Simulation summary

When Ga4BP5 (R3m) is calculated with GGA-PBEsol, the effective mass of electrons is 0.24 mₑ.
When rocksalt GeSe (Fm-3m) is calculated with LDA, the highest phonon frequency at q = 0 for the cell used in the calculation is 113.9 1/cm.
When Ga3AlNAs3 (P3m1) is calculated with LDA, the average DOS within approximately ±0.2 eV of the Fermi level is 0.076 states/eV per atom.
We ran HSE on MgWRh2 (P4/mmm) and found that its Debye temperature ΘD from the average sound velocity is 403.7 K.